r²SCAN with half a core hole run on amorphous In-Ga-Zn-O (In:Ga:Zn = 2:3:1), O atom (neighbours In at 2.08 Å (which has 5 O), Ga at 2.11 Å (5 O), In at 2.14 Å (5 O), Zn at 2.14 Å (4 O); 2.79 Å from the defect) at an O vacancy (charge +2; the missing O was bonded to 1 In, 1 Ga and 1 Zn; nearest metals Zn at 2.3 Å, In at 2.4 Å, Ga at 2.6 Å, In at 3.0 Å and In at 3.2 Å) (remark: such values missed their lab check; a learned potential made the glass; includes a lasting rearrangement of the glass) finished: defect-induced shift of the same atom's O K-edge onset = -0.31 eV, O K-edge absorption centroid shift relative to the same atom without the defect = -0.77 eV
r²SCAN with a full core hole run on amorphous In-Ga-Zn-O (In:Ga:Zn = 1:3:2), O atom (neighbours Ga at 1.80 Å (which has 5 O), Zn at 2.00 Å (5 O), In at 2.12 Å (5 O); 3.04 Å from the defect) at an O vacancy (charge +2; the missing O was bonded to 2 Ga and 1 Zn; nearest metals Ga at 1.9 Å, Zn at 2.1 Å, Ga at 2.6 Å, Ga at 3.2 Å and Zn at 3.3 Å) (remark: such values missed their lab check; a learned potential made the glass) finished: defect-induced shift of the same atom's O K-edge onset = -1.05 eV, O K-edge absorption centroid shift relative to the same atom without the defect = 0.05 eV
r²SCAN with half a core hole run on a-InZnO (In:Zn = 5:1), O atom (neighbours Zn at 2.01 Å (which has 3 O), In at 2.05 Å (6 O), Zn at 2.09 Å (4 O), In at 2.18 Å (6 O); 2.76 Å from the defect) at an O vacancy (charge 0; the missing O was bonded to 1 In and 2 Zn; nearest metals Zn at 1.6 Å, Zn at 1.6 Å, In at 1.8 Å, In at 3.1 Å and In at 3.6 Å) (remark: such values missed their lab check; a learned potential made the glass) finished: defect-induced shift of the same atom's O K-edge onset = -0.28 eV, O K-edge absorption centroid shift relative to the same atom without the defect = -0.10 eV
LAK with a full core hole on r²SCAN geometries run on amorphous In-Ga-Zn-O (In:Ga:Zn = 2:1:1), O atom (neighbours Zn at 1.91 Å (which has 4 O), In at 2.09 Å (5 O), In at 2.16 Å (6 O), Ga at 2.31 Å (4 O); 2.34 Å from the defect) at an O vacancy (charge 0; the missing O was bonded to 1 In, 1 Ga and 2 Zn; nearest metals In at 1.5 Å, Ga at 1.8 Å, Zn at 1.8 Å, Zn at 2.8 Å and Ga at 3.7 Å) (remark: such values missed their lab check; a learned potential made the glass) finished: defect-induced shift of the same atom's O K-edge onset = -0.50 eV, O K-edge absorption centroid shift relative to the same atom without the defect = -0.37 eV